Calculated properties

compound, symmetry, case, method, remark, result, lab value
Sr3PbO4, Pm-3m, -, TM, -, CBM effective mass 0.32 m_e, -
Ba2Au4InSi3, P-4m2, -, mBEEF, -, computed band gap 0.00 eV, -
Cs2InSb, P21/m, -1% [010] uniaxial strain, hybrid DFT (HSE06), -, computed band gap 0.79 eV, -
TaTi2SiC4, P3m1, (10-10)-plane biaxial strain: -4.5%, hybrid DFT (HSE06), -, mean atomic volume 12.0 Å^3/atom, -
Pt2Al3, P-3m1, -1.2% uniaxial strain along [0001], DFT (r2SCAN), -, lowest zone-centre optic mode frequency (negative when imaginary) 114.3 1/cm, -
C20H12I2N4O4, Cc, -, r2SCAN+D3(BJ), -, mean atomic volume 11.5 Å^3/atom, -
RuPd4CoSi3, Amm2, -, hybrid DFT (HSE06), -, E_f -0.57 eV/atom, -
ZrPtIn, P-62m, -, MACE-MPA-0 (machine-learned potential), without LO-TO splitting, highest Γ-point phonon frequency 183 1/cm, -
Nb4GaC2, R-3m, "+2% uniaxial strain along [11-20], other dimensions held", DFT (r2SCAN), -, mean nearest-neighbor separation 2.277 Å; smallest first-neighbour distance of gallium 2.843 Å; longest Ga bond length in the first coordination shell 3.201 Å, -
AgSb2PSe2, I-4m2, on the lattice of AgIn2PSe2, hybrid DFT (HSE06), -, computed band gap 0.00 eV, -
Ta3Cu5, Cmmm, at the lattice parameters of Ta3Co5, DFT-PBEsol, -, spectral reflectance at 589 nm 57.72 %; refractive index at 589 nm 2.616; k (589 nm) 3.417; refractive index at 193 nm 1.902; k (193 nm) 2.353, -
VIr2Zn, P4/mmm, -, MACE-MPA-0 (machine-learned potential), -, elastic stiffness coefficient c44 121.7 GPa; Poisson's ratio (Hill) 0.320; longitudinal wave speed cL in a polycrystal 4.836 km s⁻¹; S-wave velocity of the polycrystalline material 2.491 km s⁻¹; Debye temperature from elastic constants 344.2 K, -
GaBN2, Pmma, -, r2SCAN+rVV10, -, mean atomic volume 11.6 Å^3/atom, -
Pb2AlTaO6, P4/mmm, -, G0W0+BSE, -, spectral reflectance at 589 nm 18.59 %; refractive index at 589 nm 2.516, -
CaCo2Sn7, I4/mmm, -, DFT (r2SCAN), -, E_f -0.08 eV/atom, -
CsNaBr2, P4/nmm, -, PBEsol+D3(BJ), without LO-TO splitting, highest Γ-point phonon frequency 227 1/cm, -
HfNbGaC, Pm, -, PET-MAD-S 1.6 (machine-learned potential), -, bulk modulus B 147 GPa, -
IrPtCo6Si4, Pm, (001)-plane biaxial strain: +1%, DFT-PBEsol, -, DOS within ~0.4 eV of EF 0.849 states/eV per atom; spin polarization near the Fermi level -15.43 %; largest local spin magnetic moment μ_spin 0.711 μ_B; ΔE vs. the undeformed cell 2.287 meV per atom; ⟨σ∥⟩ (tension positive) 3.136 GPa, -
Ag3I2ClBr6, C2/m, -, DFT (LDA), doubtful: it includes the strain energy of another functional's geometry, E_f -0.44 eV/atom, -
YCrFeCoC, Pmmm, "-4.5% biaxial strain parallel to (001), zero out-of-plane strain", hybrid DFT (HSE06), -, magnetic moment 0.78 μB/atom, -
Ga4Al3NAs6, R3m, -, GFN1-xTB (tight binding), -, mean atomic volume 21.4 Å^3/atom, -
C4H10NO5Re, Pca21, -, r2SCAN+D3(BJ), doubtful, mh* (harmonic average over directions) 8.720 m_e, -
YInS3, Cmc21, -, r2SCAN+D3(BJ), -, mean atomic volume 25.7 Å^3/atom, -
digallium trisulfide, Cm, +0.8% [001] uniaxial strain, DFT (LDA), -, computed band gap 1.17 eV, unstrained Ga2S3 (Cc): band gap = 3.4 eV
Ti3VMo4Pd4, Pmm2, -, SevenNet-l3i5 (machine-learned potential), -, mean atomic volume 15.6 Å^3/atom, -
YCu3P2, P-3m1, -, rev-vdW-DF2, -, E_f -0.60 eV/atom, -
Au4In, Imma, at the lattice parameters of Pt4In, DFT (r2SCAN), -, mean nearest-neighbor separation 2.710 Å; average distance from the Au site to the atoms in its nearest-neighbour shell 2.853 Å, -
Li2NbVTe4, P-6m2, -, r2SCAN-L, -, mean atomic volume 22.2 Å^3/atom, -
VIr4Fe3, I4/mmm, -, v2-sregTM, not the ground state, DOS within ~0.2 eV of EF 1.005 states/eV per atom; spin polarization near the Fermi level -21.86 %; largest local spin magnetic moment μ_spin 2.797 μ_B, -
AgCu2In5, Cm, "-2.4% biaxial strain parallel to (001), zero out-of-plane strain", hybrid DFT (HSE06), "doubtful: the k-mesh, or the interpolation on it, may be too coarse", DOS within ~0.2 eV of EF 0.273 states/eV per atom, -
CdZrN2, P3m1, at the lattice parameters of ZnZrN2, BLYP, -, CBM effective mass 0.37 m_e, -
Ta3W3Mo2, Immm, -1.2% [001] uniaxial strain, WC, -, computed band gap 0.00 eV, -